First-principles data

r2SCAN+rVV10 run on hydrogenated a-SiCN containing 21 atom % H (Si46N32C26H28 supercell), one Xe atom, at one cell's bottleneck, in a ring of 10 Si, 6 C and 4 N atoms, centred 1.83 Å from the nearest atom of the undisturbed glass, closest contact Xe to H 2.49 Å, at the transition state (remark: the glass is a bond-switching model) finished: xenon partial charge from Bader analysis = 0.03 e, maximum displacement magnitude among the glass matrix atoms = 1.61 Å, strain energy E_strain of the host glass = 1.05 eV